First-principles data

With r2SCAN+SOC, we obtain for the (100) monoclinic Zn6Ir3Mg2 surface (C2/m) (8.6-Å-thick slab) a DOS near EF (about ±0.2 eV) of 0.460 states/eV per atom.
Calculations on Mg4SnTe4Se (Cm) with PET-OMat-S (machine-learned potential) yield a transverse elastic wave velocity in the polycrystal of 1.343 km/s and a θD from elastic constants of 138.4 K.
Calculations on Zr_Sc (next to 8 Al) in orthorhombic Al3AgSc4 (Pmmm) (1 out of 16) with PET-MAD-S 1.6 (machine-learned potential) yield a substitution energy of 0.26 eV.
Calculations on a neutral Pd vacancy (site 2 of 5) in RhPd12Ag3 (P4/mmm) (32-atom cell, from the pure elements) with PBEsol yield an energy of formation of 1.35 eV.
With r2SCAN, we obtain for CuAgZnBr4 (P222) a CBM effective mass of 0.28 mₑ.
Calculations on SnPb5SeS5 (Pm) with r2SCAN50 yield a calculated energy gap of 2.41 eV.
Calculations on Sb_Ga× (site 1 of 3) in monoclinic Ga3NAsSb (Cm) (supercell of 36 atoms) with r2SCAN yield a largest displacement magnitude among host-lattice atoms of 0.304 Å.
Calculations on the (11-20) rhombohedral CrScAs2 surface (R-3m) (7.5-Å-thick slab) with HSE06 yield a work function Φ of 4.62 eV.
With HSE06, we obtain for the (001) orthorhombic InCu3Au surface (Imma) (6.4-Å-thick slab) a work function Φ of 4.06 eV.
Calculations on Be_Zn in LiNbO3-type SnZnO3 (R3c) (1 out of 8) with r2SCAN+D3(BJ) yield a substitution energy of -1.57 eV.
Calculations on orthorhombic Pd2MgAs (Cmcm) with PBEsol yield a calculated energy gap of 0.00 eV.
Calculations on a sheet of triclinic CoAuF6 (P-1) (thickness 1 layer) with rMS-RPBEl yield an EA of 7.01 eV.
Calculations on Sn substituting for In in In4PAsSb2 (I-42m) (1 in 16) with HSE06 (remark: doubtful: it includes the strain energy of another functional's geometry) yield a substitution energy of 1.05 eV.
Calculations on substitutional vanadium on the Ge site in quartz-type GeO2 (1 out of 9) with PBEsol yield a calculated highest occupied to lowest unoccupied eigenvalue gap of 0.022 eV.
Calculations on the (110) cubic Al2CuCo surface (Fm-3m) (4.1-Å-thick slab) with PBEsol yield a work function Φ of 4.71 eV.
With PBEsol, we obtain for W_Sc in cubic GaFe4Sc (F-43m) (1 out of 4) a DOS near EF (about ±0.4 eV) of 0.829 states/eV per atom, a spin polarization around the Fermi energy of -4.95 %, a net spin magnetisation per cell of 23.19 μ_B and a maximum atom-resolved spin moment of 1.734 μ_B.
With r2SCAN+SOC, we obtain for the (100) surface of Pt5In (C2/m) (9.2 Å film) a DOS near EF (about ±0.2 eV) of 1.025 states/eV per atom.
Calculations on Se_N in rhombohedral ordered Hf0.5Ti0.5N (R-3m) (1 out of 14) with PBEsol yield a substitution energy of 4.50 eV.
Calculations on a neutral O vacancy in Zr6AlO (R-3) (32-atom cell, from the pure elements) with r2SCAN yield an energy of formation of 5.91 eV.
Calculations on V_C× (site 3 of 4) in M-carbon (C) (supercell of 32 atoms) with AM05 yield a calculated widest DOS gap near the Fermi level EF of 1.738 eV and a calculated highest occupied to lowest unoccupied eigenvalue gap of 0.000 eV. Measurements on undoped C (phase not stated) find a band gap of 5.2 eV.
With HSE06, we obtain for As_O (site 4 of 5) in monoclinic Bi2Se3O10 (C2/c) (1 out of 20) a lattice parameter a of 15.97 Å, a cell length b of 8.167 Å, a lattice parameter c of 8.118 Å, an average distance from the dopant site to its nearest neighbor of 1.772 Å and a ΔV_atom/V_atom of 6.761 %.
Calculations on the (001) monoclinic BiScO4 surface (P2/c) (8.0-Å-thick slab) with HSE06 yield a calculated lowest direct bandgap of 2.188 eV.
With r2SCAN, we obtain for the (010) surface of Hf2NbAl (Cmcm) (14.8 Å film) a calculated energy gap of 0.00 eV.
With HSE06, we obtain for the (11-20) surface of MgCd3STe3 (P3m1) (4.5 Å film) an ionization energy of 6.20 eV.
With HSE06, we obtain for the (001) surface of TiPd4Ni3Ge4 (P-42m) (19.2 Å film) a DOS near EF (about ±0.2 eV) of 0.363 states/eV per atom, a spin polarization around the Fermi energy of -3.92 % and a maximum atom-resolved spin moment of 1.062 μ_B.
Calculations on the (100) tetragonal Sn4CoMn surface (I422) (6.4-Å-thick slab) with HSE06 yield a DOS near EF (about ±0.2 eV) of 0.499 states/eV per atom, a spin polarization around the Fermi energy of 13.91 % and a maximum atom-resolved spin moment of 3.976 μ_B.
Calculations on N_C× in trigonal Ti2Hf4CN5 (P3m1) (supercell of 48 atoms) with r2SCAN yield a DOS near EF (about ±0.4 eV) of 0.308 states/eV per atom.
Calculations on As_Sb× (site 2 of 3) in monoclinic GaIn7As5Sb3 (Pm) (32-atom supercell, referenced to the pure elements) with LDA (remark: doubtful: it includes the strain energy of another functional's geometry) yield an energy of formation of -0.10 eV.
With r2SCAN, we obtain for tetragonal CdCu2GeSe4 a lattice parameter a of 5.773 Å and a lattice parameter c of 11.08 Å. In the lab, CdCu2GeSe4 (I-42m) shows a = 5.748, c = 11.053 Å (α, stannite type).
Calculations on the (100) monoclinic Cu7Pd3 surface (C2/m) (19.3-Å-thick slab) with r2SCAN yield a γ_surf of 1.79 J m⁻².
Calculations on tetragonal ordered MgS0.5Te0.5 (I-42d) with HISS yield a calculated lowest direct bandgap of 3.770 eV.
Calculations on tetragonal Al3IrFe2 (P4/mmm) with PBEsol yield an elastic stiffness c13 of 144.1 GPa, an elastic stiffness c33 of 340.9 GPa, an elastic stiffness c44 of 148.2 GPa, a maximum atom-resolved spin moment of 0.641 μ_B, a polycrystalline Poisson's ratio ν (Hill average) of 0.248 and a longitudinal sound velocity vl (polycrystalline) of 6.544 km/s.